{"formula": "S1 Te5 Ti3", "sg": "P3m1, trigonal", "xc": "r2SCAN+D3(BJ)", "E_f [eV per atom]": -0.95}
{"formula": "TiVSn2S8", "sg": "P-3m1", "xc": "HSE06+D3(BJ)", "remark": "doubtful: it includes the strain energy of another functional's geometry", "E_f [eV per atom]": -0.90}
{"formula": "Co1 Ru7 Ta2", "sg": "P3m1, trigonal", "xc": "HSE06", "remark": "doubtful", "E_f [eV per atom]": 0.06}
{"formula": "Mg1 Pb1 Sn1 Te4 Zn1", "sg": "P2/m, monoclinic", "xc": "MACE-MPA-0 (machine-learned potential)", "E_f [eV per atom]": -0.42}
{"formula": "Lu3 Pt1 Rh2", "sg": "P4/mmm, tetragonal", "xc": "PBEsol", "E_f [eV per atom]": -1.02}
{"formula": "Al4B2P5Sb", "sg": "P3m1", "xc": "HSE06", "remark": "doubtful: it includes the strain energy of another functional's geometry", "E_f [eV per atom]": -0.23}
{"formula": "Ge3 Pt7 Si1", "sg": "P-6m2, hexagonal", "xc": "r2SCAN+D3(BJ)-ATM", "E_f [eV per atom]": -0.31}
{"formula": "In1 Pd9 Sn2", "sg": "P4/mmm, tetragonal", "xc": "MS2", "remark": "doubtful: it includes the strain energy of another functional's geometry", "E_f [eV per atom]": -0.53}